Calculations on Pt (space group Fm$\bar{3}$m, cubic) with vdW-DF3-opt2 yield a spin moment of Pt of 0.00 μB.